DFT results

TiWCrC3 [P3m1], on the lattice of TiWTaC3; optB88-vdW; net magnetic moment 0.35 μB/atom
La3LuAu4O4 [I4mm]; HSE06 (remark: doubtful: the gap is so narrow that the bands may be crossed or inverted); calculated smallest direct gap 0.111 eV
BiAlS3 [P21/m]; PBEsol; static dielectric constant 27.1
alpha-boron [R-3m, no. 166]; r2SCAN (remark: without LO-TO splitting); highest zone-center phonon frequency 1194 cm-1
yttrium monosilicide [P2₁/m, no. 11]; r2SCAN; bulk modulus 94 GPa
Cd₂Si₂PSb₃ [C2, no. 5]; LAK; hole mass (harmonic mean over directions) 0.165 m_e
CaZn₂Cu₄ [I4/mmm, no. 139]; r2SCAN+D4; calculated band gap 0.00 eV
Li₂CuBi [Cmcm, no. 63]; PBEsol; elastic Debye temperature 214.2 K